Crystal; Space group; System; Functional; Remark; Highest phonon wavenumber at q = 0 (without LO–TO splitting) [cm-1]
Y2Si2S7; C2/m; -; MACE-MPA-0 (machine-learned potential); without LO-TO splitting; 452
Pb2I3Br; No. 164; -; PET-MAD-S 1.6 (machine-learned potential); without LO-TO splitting; 123
VW3NiSi7; Pmm2; -; PET-OMat-S (machine-learned potential); without LO-TO splitting; 398
Hf5ZrC2; No. 5; -; SevenNet-0 (machine-learned potential); without LO-TO splitting; 621
half-Heusler YNiBi; F-43m; -1% biaxial strain in the (001) plane; GGA-PBEsol; without LO-TO splitting; 192
Tl2Cu2STe; No. 38; -; PET-OMAD-S (machine-learned potential); without LO-TO splitting; 393
SrMoSe3; No. 221; -; PET-MAD-S 1.6 (machine-learned potential); without LO-TO splitting; 245
SrCuZnAs2; No. 119; -; PET-MAD-S 1.6 (machine-learned potential); without LO-TO splitting; 206
ScAu2O4; No. 88; -; SevenNet-l3i5 (machine-learned potential); without LO-TO splitting; 558
Mn4GeTe5; No. 166; -; GGA-PBEsol; "not the ground state; without LO-TO splitting"; 174
Cs2LuScSe4; No. 166; -; GGA-PBEsol; without LO-TO splitting; 266
americium(II) iodide; No. 14; -; r²SCAN; "doubtful; without LO-TO splitting"; 109